| Crystal | Symmetry | Case | Theory | Remark | Result |
|---|---|---|---|---|---|
| orthorhombic Lu$_4$CS$_2$ | Cmmm | - | DFT (PBEsol) | - | DOS within ~0.2 eV of E$_F$ 0.427 states/eV per atom; G$_H$ 61.22 GPa; Hill-averaged Young's modulus 150.3 GPa; Poisson's ratio (Voigt–Reuss–Hill average) 0.228; longitudinal wave velocity of the polycrystalline aggregate 4.335 km s⁻¹; transverse sound velocity v$_t$ of the polycrystalline aggregate 2.575 km s⁻¹ |
| Ta4Au | I4/m | -1% biaxial strain in the (110) plane | hybrid DFT (HSE06) | - | computed band gap E$_g$ 0.00 eV |
| tetragonal Zr$_2$Bi | I4/mmm | - | PET-MAD-S 1.6 (machine-learned potential) | - | elastic constant C$_{44}$ 22.44 GPa; Poisson's ratio (Voigt–Reuss–Hill average) 0.357; longitudinal wave velocity of the polycrystalline aggregate 3.736 km s⁻¹; transverse sound velocity v$_t$ of the polycrystalline aggregate 1.760 km s⁻¹; Debye temperature Θ$_D$ from the average sound velocity 204.3 K |
| rhombohedral ordered Mg$_{0.4}$Cd$_{0.2}$Zn$_{0.4}$O | R3m | - | DFT (PBEsol) | without LO-TO splitting | highest-frequency Γ mode without LO–TO splitting 622 cm^-1 |